Calculated properties

## Sr2Ge3O8 (space group C2/m), (110) surface, ending in O over O and SrGe, from the bulk band edges
r2SCAN results
electron affinity χ: 2.9 eV